[DFT-PBEsol] InAl3P2As2 in Cmm2: theoretical min. direct gap = 1.280 eV